| crystal | space group | theory | result |
|---|---|---|---|
| Eu2Ge2OSc2 | I4/mmm | r2SCAN | electrons per atom (filled shells, Eu 5d) 1.5; band centre from the Fermi level (filled shells, Eu 5d) -2.93 eV; electrons per atom (filled shells, Eu 4f) 6.8; band centre from the Fermi level (filled shells, Eu 4f) -0.39 eV; electrons per atom (filled shells, Sc 3d) 1.6; band centre from the Fermi level (filled shells, Sc 3d) -2.93 eV |
| Ca2CuZn3Ge4 | P-4m2 | r2SCAN | mean Bader basin volume (Ca) 14.3 Å³; mean Bader basin volume (Cu) 15.9 Å³; mean Bader basin volume (Zn) 16.5 Å³; mean Bader basin volume (Ge) 23.1 Å³ |
| Na8Ti5O14 | P-1 | r2SCAN | electron density of states mass 23 m_e; effective density of conduction states at 300 K 2.8e+21 per cm³; distance to the next conduction band 0.00 eV; hole density of states mass 21 m_e; effective density of valence states at 300 K 2.4e+21 per cm³; distance to the next valence band 0.00 eV |
| La2PtGa3 | Pmm2 | r2SCAN | absorption of a small sphere in water (400 to 700 nm) 19 μm²/μm³; absorption of a small sphere in water (700 to 1350 nm) 7.2 μm²/μm³ |
| Ag2AmBr8 | C2/m | r2SCAN+rVV10 | net moment 0.00 μB per atom |
| double perovskite Ca2FeO6Os | P21/c | r2SCAN+U | site moments (Fe) 3.93 μB; site moments (Os) -1.27 μB |
| AlGeTc | I4mm | r2SCAN | r2SCAN gap without the coupling 0.47 eV |
| Ni4Pt5 | I4/mmm | r2SCAN | interband ε2 (3 eV) 12; interband ε2 (5 eV) 5.3 |